DFT results

| crystal | symmetry | case | measured | functional | remark | result |
|---|---|---|---|---|---|---|
| cubic Fe1 S3 Sc1 | Pm-3m | - | - | r2SCAN | doubtful: it includes the strain energy of another functional's geometry | E_f -0.5 eV/atom |
| Ge2In2STe4 | Cm | at 2 GPa | - | r2SCAN | - | maximum first-shell bond length around sulfur 3.034 Å; volumetric strain -7.990 % |
| rhombohedral Cu1 Mg1 Se2 | R3m | - | - | r2SCAN | - | density of states within about 0.2 eV of the Fermi energy 0.597 states/eV per atom; mean Fermi speed 3.517 10⁵ m/s |
| rutile stannic oxide | P42/mnm | TiO2 (rutile) type input geometry | C44 = 103.1 GPa (cassiterite (rutile structure), 298 K) | LDA | - | elastic modulus C44 83.18 GPa |
| rhombohedral Lu1 O3 Y1 | R3c | under uniaxial strain of -0.75% in the [11-20] direction | - | PBEsol | doubtful | reciprocal of the direction-averaged inverse hole effective mass 2.198 m0 |
| trigonal Ge1 S1 Se1 | P-3m1 | - | - | SCAN | - | density of states within about 0.2 eV of the Fermi energy 0.157 states/eV per atom |
| zinc-blende GaP | F-43m | - | bulk modulus = 88 GPa (zincblende) | PET-OMAD-S+D3(BJ) (machine-learned potential) | - | B_0 84 GPa |
| monoclinic Ni1 Pd4 Pt3 Si8 | Pm | +3% uniaxial deformation along [100], cell otherwise fixed | - | LDA | doubtful | strain energy per atom 10.92 meV/atom |
| hexagonal STO | P63/mmc | under uniaxial strain of +1% in the [1-100] direction | - | rigid-ion Morse (force field) | - | strain energy per atom 0.791 meV/atom; axial stress under uniaxial loading (tensile positive) 2.041 GPa |
| tetragonal Ba3 Hf1 O9 Zr2 | P4/mmm | - | - | PBEsol | - | computed min. direct gap 3.339 eV |
| tetragonal Hf1 O6 Pb2 Ru1 | P4/mmm | - | - | optB88-vdW | doubtful: it includes the strain energy of another functional's geometry | E_f -2.0 eV/atom |
| monoclinic F8 Hf1 Ti1 | P2 | - | - | PBE+D3(BJ) | doubtful | reciprocal of the direction-averaged inverse hole effective mass 5.953 m0 |